compound, space group, system, functional, net magnetization [μB/atom], measured
NiFe, R-3m, +1% biaxial strain in the (0001) plane, DFT-PBE, 1.57, "unstrained Fe0.5Ni0.5 (alloy, Fm-3m): saturation moment per atom = 1.56 μB (single crystal, 300 K, disordered, volume magnetization)"
RbFeAs₃O₉, P-6c2, -, PBE+U, 0.00, -
Hf₃VO₈, Pmmm, -, DFT-PBEsol, 0.08, -
Na₂V₉O₁₉, C2/m, -, PBE+U, 0.30, -